Calculated properties

crystal & symmetry & system & experiment & theory & remark & result \\
\hline
CsLu$_3$Cu$_2$Te$_6$ & C2/m, #12 & - & - & r²SCAN+rVV10 & - & volume per atom 31 A^3/atom \\
ZnInON & Pca2$_1$, #29 & - & - & r2SCAN & - & E$_{form}$ -0.8 eV/atom \\
cubic zirconium vanadate & Pa$\bar{3}$, #205 & - & optical gap = 2.05 eV (ceramic, 298 K, UV-vis absorption) & HSE06 & - & calculated bandgap energy 4.0 eV \\
NdFeO3 & Pnma & (001) surface & - & r2SCAN & - & E$_{surf}$ 1.4 J/m² \\
LaUO$_4$ & I4$_1$/amd, #141 & - & - & r2SCAN & - & E$_{form}$ -3.7 eV/atom \\
Mg$_2$AlO$_2$(BO$_3$) & Pbam, #55 & (101) surface plane & - & r2SCAN & may be polar & E$_{surf}$ 1.5 J/m² \\
Bi2O2(SO4) & C2/c & atoms: as cut & - & G₀W₀@r²SCAN & - & calculated electronic energy gap E$_g$ in the G0W0 approximation 4.57 eV \\
Mg$_4$Ti$_5$SiO$_{16}$ & Cm, #8 & - & - & r²SCANh & - & E$_{form}$ -3.2 eV/atom \\
Sc$_2$Ti$_3$Si$_4$ & Pnma, #62 & - & - & r2SCAN & - & density 3.88 g cm⁻³; signed distance to the hull of all other phases (positive above) 8 meV/atom; crystal binding energy relative to isolated atoms 5.39 eV/atom; total DOS at the Fermi energy 0.75 per eV per atom \\
Li$_2$SrSnO$_4$ & I$\bar{4}$2m, #121 & - & - & r2SCAN & - & volume per atom 13 A^3/atom \\
VNi$_7$Si$_{16}$ & Fm$\bar{3}$m, #225 & - & - & r2SCAN & - & rigidity modulus 60 GPa; elastic modulus (E) 159 GPa \\
CoGa$_2$ & Fddd, #70 & - & - & r2SCAN & - & E$_{form}$ -0.1 eV/atom \\
Cu$_2$GeTeS$_2$ & Cc, #9 & - & - & r²SCAN+rVV10 & - & magnetization M 0.0 μB per atom \\
Hf$_3$TiO$_8$ & I$\bar{4}$2m, #121 & - & - & r2SCAN & - & volume per atom 11 A^3/atom \\
CdI2-type SiS2 & P-3m1 & interstitial H & - & the study of a defect (r²SCAN+rVV10, against HSE06's band edges) & - & E$_f$(defect) at E$_F$ = (E$_V$ + E$_C$)/2 for the most favorable chemical potentials 0.97 eV \\
Be2GeSiN4 & Pc & - & - & r²SCAN+rVV10 & - & density 4.15 g cm⁻³; signed distance to the hull of all other phases (positive above) 3 meV/atom; crystal binding energy relative to isolated atoms 5.61 eV/atom \\